First-principles data

e + SiF3(NCO) → NCO + SiF3+ + 2e (dissociative ionization, gas phase) | PBE0-D3(BJ)//ωB97X-D3(BJ) (remark: not checked against measurements) | E_th (thermochemical, 0 K) 14.60 eV
ordered Hf0.5Zr0.5O2 in Pc, monoclinic, (N(O) + Si(Hf)) complex, polar orthorhombic phase, Hf and Zr in alternate (001) planes, charge -1, on the O site with 2 Hf at 2.12 to 2.24 Å and 2 Zr at 2.15 to 2.26 Å, atom: Si with 3 O at 1.64 to 1.74 Å, 1 N at 1.67 Å and 2 Zr at 2.93 to 2.94 Å, part of the defect | HSE06 ΔSCF on r2SCAN geometries (remark: such values missed their lab check; the frozen core may make Si's shifts 10 to 20% too large) | Si 2p XPS chemical shift vs. Si on the Hf site (q = 0) -0.96 eV